{"compound": "kotoite (B2Mg3O6)", "system": "(010) in-plane biaxial strain of -4.5%, no out-of-plane cell relaxation", "method": "GGA-PBEsol", "hole mass (harmonic mean over directions) [m_e]": 2.474, "energy relative to the unstrained cell [meV/atom]": 48.81, "mean in-plane stress, positive in tension [GPa]": -20.16}
{"compound": "Al6As5Sb", "space_group": "Cm", "method": "GGA-PBEsol", "hole mass (harmonic mean over directions) [m_e]": 0.274}
{"compound": "triclinic O6SeSn3", "space_group": "P-1", "system": "under biaxial strain of +0.8% in the (001) plane", "method": "LDA", "remark": "doubtful", "hole mass (harmonic mean over directions) [m_e]": 2.299}
{"compound": "rhombohedral ordered In0.5Ga0.5AlSe3", "space_group": "R3", "method": "SCAN", "hole mass (harmonic mean over directions) [m_e]": 0.504}
{"compound": "SnSi4C5", "space_group": "R3m", "system": "-0.5% biaxial strain in the (0001) plane", "method": "PBE+D3", "hole mass (harmonic mean over directions) [m_e]": 0.612}
{"compound": "rhombohedral AsBGaSb", "space_group": "R3m", "method": "GGA-PBE", "hole mass (harmonic mean over directions) [m_e]": 0.132, "shear modulus (Hill average) [GPa]": 55.35, "Young's modulus (Hill average) [GPa]": 133.0, "elastic constant C11 [GPa]": 155.3, "elastic constant C12 [GPa]": 35.36}
{"compound": "trigonal Hf3O8Sn", "space_group": "P3m1", "system": "under biaxial strain of +0.8% in the (0001) plane", "method": "LDA", "hole mass (harmonic mean over directions) [m_e]": 1.701, "energy relative to the unstrained cell [meV/atom]": 0.893, "mean in-plane stress, positive in tension [GPa]": 0.694}
{"compound": "tetragonal ordered Mg0.5Zn0.5O", "space_group": "P-4m2", "method": "PBE+D3(BJ)", "hole mass (harmonic mean over directions) [m_e]": 0.822}